{"compound": "reduced-density amorphous InGaZnO₄ (ρ = 5.24 g cm⁻³)", "system": "O atom (bonded to 2 Ga and 1 Zn; 3.84 Å from the defect) at an O vacancy holding one H (charge -1; as H on metal; the missing O was bonded to 2 Ga and 1 Zn; nearest metals Ga at 1.7 Å, Ga at 1.8 Å, Zn at 3.1 Å, Zn at 3.3 Å and In at 3.4 Å)", "method": "DFT (r2SCAN)", "remark": "such values missed their lab check; a learned potential made the glass; metals trap two of the electrons, and in HSE06 such forms are almost never as stable as charge +1", "C_Q(¹⁷O) [MHz]": 5.12, "quadrupolar asymmetry parameter ηQ": 0.47}